First-principles data

We ran an independent-particle absorption spectrum with spin-orbit coupling (r²SCAN, with HSE06's shift) on InGa2Se3 (Cm) (gap: HSE06, wavelength: 589, thickness: 500) and found that its calculated optical absorption edge minus bandgap (with SOC) is 0.00 eV, its SOC-included refractive index at a wavelength of 589 nm is 3.08 and its double refraction at a wavelength of 589 nm with spin-orbit effects included is 0.308.
We ran an independent-particle absorption spectrum with spin-orbit coupling (r²SCAN, with HSE06's shift) on GaAl2AsSe3 (Cm) (gap: HSE06, wavelength: 589, thickness: 500) and found that its calculated optical absorption edge minus bandgap (with SOC) is 0.58 eV, its SOC-included refractive index at a wavelength of 589 nm is 2.77 and its double refraction at a wavelength of 589 nm with spin-orbit effects included is 0.069.